Formula & System & Method & Result \\
\hline
α-cristobalite SiO2(101) with 4.9 single silanols per nm² & reaction O-SiH2(NMe2)* + H2O → O-SiH2(OH)* + HNMe2 (co-reactant's ligand exchange; following O-H* + SiH2(NMe2)2 → O-SiH2(NMe2)* + HNMe2; the grafted Si is bonded to one O of the surface), 1.63 nm² cell & r²SCAN+rVV10 & length of the new silicon–oxygen bond in the reaction product 1.67 Å; length of the new hydrogen–oxygen bond in the reaction product 0.97 Å \\
Cl/Si(111) at a coverage of one Cl on every top-layer Si atom & etch step (*Si)3SiCl + H2O(g) → (*Si)3Si(OH) + HCl(g) (H2O replacing Cl), cell area 1.15 nm² & r²SCAN+rVV10 & length of the new silicon–oxygen bond in the reaction product 1.64 Å \\